Calculated properties

formula, space group, system, theory, remark, result
the reaction AlH(CH3)2Cl* → AlH(CH3)Cl* + CH3* on Al-terminated Ni2Al3(10-11), -, -, rev-vdW-DF2, -, "breaking Al-C bond distance at the TS 2.56 angstrom; abs(ν_imag) at the TS, rigid slab 84 cm^-1; net adsorbate charge at the transition state from Bader analysis -1.71 e; zero-point energy correction to the forward activation energy -0.01 eV"
"Ge(111), with one H on each top Ge atom", -, "etch step (*Ge)3Ge(CH3) + HF(g) → (*Ge)2GeF(CH3) + *GeH (HF breaking the Ge-Ge back bond), 1.25 nm² cell", transition-state theory on r2SCAN+rVV10, this method missed its lab check on barriers, "base-10 logarithm of the forward rate per unoccupied site in s⁻¹, from the gas at 1 Torr, 25 °C -27.2; base-10 logarithm of the forward rate per unoccupied site in s⁻¹, from the gas at 1 Torr, 250 °C -14.4; base-10 logarithm of the forward rate per unoccupied site in s⁻¹, from the gas at 1 Torr, 600 °C -7.4; log10 k_ads→TS (s⁻¹) at 25 °C, adsorbed state as reactant -20.7"
an extra Sb atom in amorphous Ni50Zr50, -, "relaxed from the largest voids, mean over sites", RPBE on r2SCAN geometries, the same calculation in r2SCAN missed its lab check; a learned potential made the glass; single hops understate the barrier to diffusion, Em of the easiest single hop 0.94 eV
tetragonal (P42/nmc) Hf0.75Zr0.25O2 with Si on 6.25% of the cation sites, -, "stress-free, one quasi-random Hf23Zr7Si2O64 cell", r2SCAN+rVV10, "the tetragonal cell is distorted, and is tetragonal only on average", mass density ρ 9.155 g/cm³
AlClI2* → AlClI* + I* on Al/Cu-terminated θ-CuAl2(101), -, -, rev-vdW-DF2, this method missed its lab check, activation energy (Ea) relative to the adsorbed reactant state 0.01 eV; ETS − E(gas-phase reactant) -1.86 eV
Si–Si bond scission by NH2O⁻ in water for the silicon model cluster SiHF2–SiH3, -, "3 additional explicit water molecules, 1 M etchant, associative mechanism", B3LYP-D4/C-PCM, this method missed its lab check, "Gibbs free energy rise ΔG (25 °C, between the two barrier-defining points of ωB97M-V) 54.7 kJ/mol"
amorphous Al2O3 between Pt(111) electrodes, -, O atom (bonded to 3 Al at 1.84 to 2.27 Å and 1 Pt at 2.12 Å; 2.5 Å into the amorphous Al2O3 from the electrode's outer plane) in a stack, r2SCAN ΔSCF, atoms' shifts narrowly missed their lab check; one small model of the interface; the oxide's binding energies are probably too high, "O 1s XPS peak position in binding energy (EF = 0, calibrated to one measured peak) 529.51 eV"
Si–Si bond scission by OH⁻ in water for the silicon model cluster SiH(SiH3)2–SiH3, -, "2 additional explicit water molecules, 1 M etchant, associative mechanism", ωB97M-V/SMD//B3LYP-D4, this method missed its lab check, "Gibbs free energy of activation ΔG‡ at 25 °C for the greatest climb from the reactants or any previously reached minimum 47.7 kJ/mol; log10 of the per-bond transition state theory rate in s⁻¹ at 25 °C in 1 M etchant 4.4; log_10 of the second-order transition-state theory rate constant per bond in M⁻¹ s⁻¹ (25 °C, dilute limit) 4.4"
SiCl2I on Si/Ti-terminated Ti5Si3(0001), -, -, optB88-vdW//rev-vdW-DF2, the same calculation in rev-vdW-DF2 missed its lab check; the program warned about an electronic state, "formation energy (gas-phase reference states: HCl, SiH4, HI, H2) -5.27 eV"
AlN (aluminum nitride), -, "Co_{Al} center, charge -2, spin 1, about C1 symmetry, nucleus: Al with 4 N at 1.88 to 1.89 Å, 5.02 Å from the atom with the most spin", DD-PBE0 on HSE06 geometries, -, e²qQ/h of ²⁷Al -0.41 MHz; integrated spin magnetization in the atom's Voronoi volume 0.002 electrons
gas-phase formation of Ta(CH3)2BrCl2 and CH4 from Ta(CH3)3Cl2 and HBr by protonolysis, -, -, ωB97X-D3(BJ), -, first reactant's reacting Ta–C bond length 2.14 angstrom; first-reactant Mayer bond order for the Ta–C bond that undergoes reaction 1.10; q_Hirshfeld(Ta) in the first reactant 0.68 e; length of the hydrogen–bromine bond that reacts in the second reactant 1.42 angstrom; Mayer bond order of the reacting H-Br bond in the second reactant 0.99
Si–Ge bond oxidation in SiH(GeH3)2-GeH3 (SiGe cluster model) by aqueous H2SO5, -, "concerted oxidation pathway, 3 extra explicit waters, 1 mol L⁻¹ pre-associated etchant", ωB97M-V/SMD//B3LYP-D4, this method missed its lab check; the change with temperature is unreliable; ωB97M-V's barriers for Ge and SiGe are far above those from measured etch rates, Gibbs free energy of activation ΔG‡ at 80 °C for the greatest climb from the reactants or any previously reached minimum 153.3 kJ/mol; base-10 logarithm of the per-bond Eyring rate in s⁻¹ at 80 °C and a pre-associated etchant concentration of 1 mol L⁻¹ -9.8; Gibbs free energy of activation ΔG‡ at 130 °C for the greatest climb from the reactants or any previously reached minimum 162.8 kJ/mol; base-10 logarithm of the per-bond Eyring rate in s⁻¹ at 130 °C and a pre-associated etchant concentration of 1 mol L⁻¹ -8.2
(110) face of bare niobium, -, "ordered monolayer of the phosphonic acid C8H19O3P (R-PO(OH)2 → RPO3H* + ½ H2, R = octyl)", r2SCAN+rVV10 on rev-vdW-DF2 geometries, this kind of calculation missed its lab check, "optimal packing density among 3.72, 4.34 and 5.21 (lowest energy per molecule) 3.72 molecules/nm²"
rutile titanium dioxide, -, "Ni_{Ti} center, charge +2, spin 1, about Cs symmetry, nucleus: Ni with 6 O at 1.85 to 1.87 Å, part of the defect, 1.86 Å from the atom with the most spin", HSE06, "transition-metal guests' couplings missed their lab check; a lower, rearranged state exists; the ground state is unsure; much of the isotropic part may be the PAW potential's error; the orbital term is left out, and may be large", Fermi contact term for ⁶¹Ni 18.0 MHz
"Pca2_1 Hf0.5Zr0.5O2:(Gd,Ge) with 6.25% Gd and 3.12% Ge on the cation sublattice and 1.56% charge-compensating V_O on the O sublattice", -, "relaxed lattice parameters and positions (zero stress), one Zr15Hf14Gd2GeO63 SQS, no configurational averaging", HSE06, not checked against measurements; 4f levels left out, computed E_gap (counting any defect levels) 5.2 eV
second transition state in the aqueous cleavage of the Ge-Ge bond of GeH2(OH)-GeH3 (a cluster model of germanium) by F⁻ with NH4⁺, -, "3 further explicit waters, etchant at 1 mol/L, its parts already together, associative path; at this point: Ge-Ge breaks", B3LYP-D4/C-PCM, -, Ge–Ge distance to the leaving group 3.368 angstrom; imaginary frequency (absolute value) 41 cm^-1
bare Cu(100), -, "C atom (in CO; bonded to O, and to 4 Cu of the surface) of reacted Mo(CO)6 (split into C5MoO5 (on Cu) and CO (on Cu)), coverage 0.99 per nm²", RPBE ΔSCF on r2SCAN+rVV10 geometries, not checked against measurements; other products may be lower, C 1s core-level shift (work function of the adsorbate-free surface added) with respect to C bound to O and Mo in gaseous molybdenum hexacarbonyl -3.34 eV
"indium zinc oxide (amorphous, 1 In per 5 Zn)", -, "O atom (bonded to 4 Zn; 2.88 Å from the defect) at an O vacancy holding two H (charge +2; as one H on metal and a hydroxyl; the missing O was bonded to 4 Zn; nearest metals Zn at 1.7 Å, Zn at 2.0 Å, Zn at 2.2 Å, Zn at 2.6 Å and In at 3.1 Å)", r²SCAN, "not checked against measurements; a learned potential made the glass; includes a lasting rearrangement of the glass; without the cell's charged background, about 0.2 eV higher per unit of positive charge; with the core hole its sign may differ", initial-state contribution to the O 1s binding energy shift from the average over O atoms in the defect-free film 0.24 eV; initial-state O 1s core-level shift (CLS) from the same atom's binding energy in the pristine structure -0.04 eV
InP (indium phosphide), -, "V_{In}–H_{i} center, charge -1, spin 1/2, about Cs symmetry, nucleus: P with 3 In at 2.56 Å, with the most spin", HSE06, the isotropic part lacks core polarization, smallest-magnitude principal value of the ³¹P hyperfine tensor 22.4 MHz; ³¹P A-tensor principal component of second-largest magnitude 23.1 MHz; ³¹P principal hyperfine coupling constant (largest in magnitude) 738 MHz
clean (111) surface of rhodium, -, "C atom (in C4H10NSi; bonded to 3 H and C; one of 2 alike) of reacted SiH3(NEt2) (split into C4H10NSi (on Rh) and 3 × H (on Rh)), coverage = 1.01/nm2", r2SCAN+rVV10, other products may be lower, r(C-H) 1.09 angstrom; C–C bond length 1.52 angstrom; vertical position with respect to the top non-H surface atom prior to adsorption 4.0 angstrom
"near-interface Si dangling bond backed by three C, SiO2 on the polar faces of 4H-SiC, model 3", -, "0.6 Å into the 4H-SiC from interface 1, the Si face, (0001), of 4H-SiC against SiO2, total charge 0, reaction: Si• + NH3 → Si-NH2 + H", r²SCAN, "one path at one site in one model; the bonds that change differ from those named; the released atom ends up bonded, not free; not checked against measurements", energy of the reaction-path starting point relative to the neutral dangling bond and NH3 at infinite separation -1.00 eV; energy of the transition state with respect to the neutral dangling bond plus free NH3 -0.35 eV; final-state energy relative to the isolated neutral dangling bond and gas-phase NH3 -2.04 eV
tetragonal Ta2Si (ditantalum silicide), No. 140, "free-standing (100) nanofilm (thickness 0.72 nm), 7 atomic layers, Si-terminated on both sides, T = 300 K, transport along [010]", RPBE on rescaled r2SCAN geometries, not checked against measurements, ballistic-limit G/W (chemical potential shift Δμ = -0.2 eV) 3.48 G₀/nm; ballistic-limit G/W (chemical potential shift Δμ = -0.1 eV) 4.17 G₀/nm; ballistic-limit G/W (chemical potential shift Δμ = +0.1 eV) 3.93 G₀/nm; ballistic-limit G/W (chemical potential shift Δμ = +0.2 eV) 3.51 G₀/nm
reaction cyclo[C(CH2CH3)CH2CH2CHCH]* → EtCpH* + H* on Al-terminated NiAl(100), -, EtCpH: 1-ethylcyclopentadiene, RPBE//rev-vdW-DF2, not checked against measurements, ΔE of reaction with adsorbates at infinite separation -0.38 eV
"aqueous reaction SiF3-N(SiH3)2 + F⁻ (Si–N cleavage, SiN_x cluster model)", -, "2 additional explicit water molecules, 1 M etchant, associative mechanism", ωB97M-V/C-PCM//B3LYP-D4, this method missed its lab check, "free energy of intermediate 1 (adduct) at 25 °C with respect to the separated reactants -49.0 kJ/mol; free energy of the second transition state (formation of the Si–O bond) relative to the isolated reactants at 25 °C -27.5 kJ/mol; G(INT2, adduct) − G(separated reactants) at 25 °C -31.8 kJ/mol; ΔG(TS3, 2 H transfers) vs. separated reactants at 25 °C 7.8 kJ/mol; Gibbs free energy change for forming the third intermediate (adduct) from the isolated reactants at 25 °C -53.2 kJ/mol; relative Gibbs energy of TS4 (Si-N bond breaking, 25 °C, separated reactants set to zero) -50.7 kJ/mol"